In-substituted wurtzite GaN (8.33% cation-site substitution), (0001) film, +2% biaxial strain, Ga₄₄In₄N₄₈ SQS cell, homogeneous polarization switching via the h-BN-like structure | r2SCAN+rVV10 | mean anion displacement relative to the cations 1.218 angstrom | effective charge of an anion over its travel -3.04 e
wz-GaN:Zn,Zr with 16.7% Zn and 16.7% Zr as percentages of all cation sites, (0001) film, +2% biaxial strain, Ga₃₂Zn₈Zr₈N₄₈ SQS cell, homogeneous polarization switching via the h-BN-like structure | r2SCAN+rVV10 | mean anion displacement relative to the cations 1.122 angstrom | effective charge of an anion over its travel -3.06 e
polar o-Hf₀.₅Zr₀.₅O₂ with 3.12% of the cations replaced by Sr and 1.56% of the O sites left vacant as compensation, (001)-oriented film at -1% epitaxial strain, biaxial, one Zr₁₆Hf₁₅SrO₆₃ special quasirandom structure, uniform switching through the t-phase | r2SCAN+rVV10 | mean anion displacement relative to the cations 0.541 angstrom | effective charge of an anion over its travel -2.01 e
Zn₀.₆₇Mg₀.₃₃O (wurtzite), In content 8.33% of cation sites, compensating cation vacancies 4.17% of cation sites, cell relaxed to zero stress, single Zn₂₆Mg₁₆In₄O₄₈ SQS, all units switched together via the layered hexagonal phase | r2SCAN+rVV10 | mean anion displacement relative to the cations 0.861 angstrom | effective charge of an anion over its travel -2.04 e
wz-GaN:Zn,Ti with 8.33% Zn and 8.33% Ti as percentages of all cation sites, (0001) film, +2% biaxial strain, Ga₄₀Zn₄Ti₄N₄₈ SQS cell, homogeneous polarization switching via the h-BN-like structure | r2SCAN+rVV10 | mean anion displacement relative to the cations 1.186 angstrom | effective charge of an anion over its travel -3.07 e
polar o-ZrO₂ with 6.25% of the cations replaced by Lu and 1.56% of the O sites left vacant as compensation, +2% biaxially strained (001) film, disorder represented by a single Zr₃₀Lu₂O₆₃ SQS, concerted polarization flip, polar and spacer layers exchanging roles | r2SCAN+rVV10 | mean anion displacement relative to the cations 0.490 angstrom | effective charge of an anion over its travel -1.88 e
polar o-Hf₀.₅Zr₀.₅O₂ with 6.25% of the cations replaced by Sr and 3.12% of the O sites left vacant as compensation, 0% biaxially strained (001) film, disorder represented by a single Hf₁₅Zr₁₅Sr₂O₆₂ SQS, concerted polarization flip, polar and spacer layers exchanging roles | r2SCAN+rVV10 | mean anion displacement relative to the cations 0.457 angstrom | effective charge of an anion over its travel -1.98 e
polar o-phase HfO₂ (Pca21, No. 29) with S at an anion-site fraction of 1.56%, zero stress, Hf₃₂O₆₃S supercell, homogeneous switching via Pbcm with O atoms crossing the cation planes | r2SCAN+rVV10 | mean anion displacement relative to the cations 0.662 angstrom | effective charge of an anion over its travel -2.05 e
wurtzite AlN with Mg on 16.7% of the cation sites and Zr on 16.7% of the cation sites, (0001) film at -2% biaxial strain, one quasi-random Al32Mg8Zr8N48 cell, uniform polarization reversal through the layered hexagonal structure | r2SCAN+rVV10 | mean anion displacement relative to the cations 1.213 angstrom | effective charge of an anion over its travel -2.93 e
polar o-HfO₂ with 12.5% of the cations replaced by Ho and 3.12% of the O sites left vacant as compensation, no applied stress, one quasirandom Hf₂₈Ho₄O₆₂ supercell, single-domain homogeneous reversal, Pbcm-mediated, O crossing from one side of the cation planes to the other | r2SCAN+rVV10 | mean anion displacement relative to the cations 0.756 angstrom | effective charge of an anion over its travel -2.02 e
gadolinium- and silicon-doped Pca2_1 HfO₂ with the two dopants on 12.5% and 6.25% of the cation sites respectively and 3.12% of the O sites vacant for charge compensation, no applied stress, one quasirandom Hf₂₆Gd₄Si₂O₆₂ supercell, single-domain homogeneous reversal, Pbcm-mediated, O crossing from one side of the cation planes to the other | r2SCAN+rVV10 (remark: the polar phase is strongly distorted) | mean anion displacement relative to the cations 0.829 angstrom | effective charge of an anion over its travel -2.01 e